Computed values

1. CsPbBrCl₂ perovskite [P4/mmm], -3% biaxial strain in the (100) plane, other dimensions held: GLLB-SC mh* (harmonic average over directions) 0.182 m₀
2. Hf₄S₇Se [R3m]: optB88-vdW mh* (harmonic average over directions) 0.478 m₀
3. ZrTi₃O₈ [P1], +1% biaxial strain in the (001) plane: GFN1-xTB (tight binding) (remark: doubtful: it relaxed to a cell whose proportions differ from the given one's by over 8%) mh* (harmonic average over directions) 1.627 m₀, energy difference ΔE with respect to the unstrained lattice -2.941 meV per atom, average in-plane stress (tensile positive) -1.743 GPa
4. Cd2Zn2S3Se [P3m1]: DFT-PBEsol mh* (harmonic average over directions) 0.304 m₀, Voigt–Reuss–Hill shear modulus 22.06 GPa, Young's modulus (Voigt–Reuss–Hill average) 59.46 GPa, elastic stiffness c11 93.75 GPa, elastic stiffness c12 50.87 GPa
5. InAl3P2As2 [R3m], -0.75% biaxial strain in the (0001) plane: DFT-PBEsol mh* (harmonic average over directions) 0.267 m₀, energy difference ΔE with respect to the unstrained lattice 1.316 meV per atom, average in-plane stress (tensile positive) -1.218 GPa
6. YSc₂InN₄ [R3m], +1.5% biaxial strain in the (0001) plane: DFT-r2SCAN (remark: doubtful) mh* (harmonic average over directions) 0.645 m₀
7. ScAlO3 [C2/m]: DFT-PBE (remark: doubtful) mh* (harmonic average over directions) 2.313 m₀
8. InAlO₃ [P6₃/mmc], +2% biaxial strain in the (10-10) plane: DFT-PBE (remark: doubtful) mh* (harmonic average over directions) 1.527 m₀